* β-trisilicon tetranitride, O_N defect, on the N site with 3 Si neighbours at a mean 1.74 Å, net spin 1 μB at charge -2 and 0 μB at charge -3, in a metastable form at charge -3: DD-r2SCAN (remark: it has rearranged away from the named sites; one charge is never the lowest (negative U); such values missed their lab check) emission bandwidth at 0 K for hole capture by a center of charge -3 0.65 eV
* baddeleyite-type hafnium(IV) oxide, Mo_i defect, net spin 2 μB at charge +2 and 1 μB at charge +1, in a metastable form at charge +1: DFT-HSE06 (remark: the host also self-traps holes; such values missed their lab check) emission bandwidth at 0 K for hole capture by a center of charge +1 0.49 eV
* 4H-carborundum, F_C defect, on the hexagonal site of C, net spin 1 μB at charge 0 and 0 μB at charge -1, in a metastable form at charge 0: DFT-HSE06 (remark: such values missed their lab check) emission bandwidth at 0 K for hole capture by a center of charge -1 0.46 eV
* diamond cubic elemental silicon [Fd-3m, cubic], vanadium interstitial, net spin 3 μB at charge +2 and 4 μB at charge +1: DFT-r2SCAN (remark: this level is far from its measurements; such values missed their lab check) luminescence band width at 0 K for capture of an electron by the defect with charge +2 0.06 eV, emission bandwidth at 0 K for hole capture by a center of charge +1 0.06 eV
* wurtzite gallium mononitride [P6_3mc, hexagonal], As_N-H_i, net spin 1 μB at charge 0 and 0 μB at charge -1, in a metastable form at charge 0: HISS (remark: one charge is never the lowest (negative U); such values missed their lab check) luminescence band width at 0 K for capture of an electron by the defect with charge 0 0.58 eV, emission bandwidth at 0 K for hole capture by a center of charge -1 0.35 eV
* α-Al2O3 [R-3c], P on Al's site, net spin 1 μB at charge -1 and 0 μB at charge -2: DFT-r2SCAN (remark: such values missed their lab check) emission bandwidth at 0 K for hole capture by a center of charge -2 0.62 eV
* monoclinic ZrO2 [P21/c], Rh on Zr's site, net spin 0 μB at charge -1 and 1 μB at charge -2: DFT-HSE06 (remark: one charge is never the lowest (negative U); the host also self-traps holes; such values missed their lab check) emission bandwidth at 0 K for hole capture by a center of charge -2 0.57 eV
* low quartz (silicon(IV) oxide), Cu_Si defect, net spin 2 μB at charge -1 and 1 μB at charge -2: HISS (remark: such values missed their lab check) luminescence band width at 0 K for capture of an electron by the defect with charge -1 0.62 eV, emission bandwidth at 0 K for hole capture by a center of charge -2 0.60 eV